DFT results

a (100)-oriented ScInO<sub>3</sub> surface (space group C2/m) (17.5 Å film) was studied in vdW-DF-C09, where its electron affinity equals 4.16 eV.